When a Ga atom (bonded to 4 O and 1 H; to 5 O without the defect; 1.75 Å from the defect) at an O vacancy holding one H (charge -1; as H on metal; the missing O was bonded to 3 Ga; nearest metals Ga at 1.7 Å, Ga at 1.8 Å, Ga at 2.2 Å, In at 3.2 Å and Ga at 3.4 Å) in amorphous indium-gallium oxide (1:5 In:Ga) is calculated with r2SCAN (remark: such values missed their lab check; a learned potential made the glass; metals trap two of the electrons, and in HSE06 such forms are almost never as stable as charge +1), the ⁷¹Ga NMR quadrupolar coupling parameter C_Q is 7.4 MHz and the quadrupolar asymmetry parameter ηQ is 0.22.

We ran HSE06 (partly with r2SCAN force constants) + T-matrix and Boltzmann transport on an interstitial iron atom (Fe_i) in wurtzite zinc oxide (defects with charge +2 and 4 unpaired electrons, no phonon scattering by free carriers, mean over crystal directions) (remark: the same calculation in r2SCAN missed its lab check on dopants that give free carriers; the defect's scattering is probably a little low; leaves out scattering by the defect's spin or reorientation) and found that its defect concentration nd that lowers κL by 10% at 300 K is 7.4e+18 cm^-3 and its defect concentration nd that lowers κL by 50% at 300 K is 1.2e+20 cm^-3.